Ca4PtAgAu2 in R-3m by DFT (r2SCAN) => imaginary part of the dielectric constant due to interband transitions at 0.5 eV 33, imaginary part of the dielectric constant due to interband transitions at 0.75 eV 8.6, imaginary part of the dielectric constant due to interband transitions at 1 eV 4.9, imaginary part of the dielectric constant due to interband transitions at 1.25 eV 7.1, imaginary part of the dielectric constant due to interband transitions at 1.5 eV 9.6, imaginary part of the dielectric constant due to interband transitions at 2 eV 14
SbP2O6 in Cmcm by DFT (r2SCAN) => imaginary part of the dielectric constant due to interband transitions at 3 eV 0.01, imaginary part of the dielectric constant due to interband transitions at 5 eV 3.4